| Compound | Symmetry | Functional | E_form [eV atom⁻¹] |
|---|---|---|---|
| trigonal Sn3PtS3Se5 | P3m1 | rVV10 | -0.4 |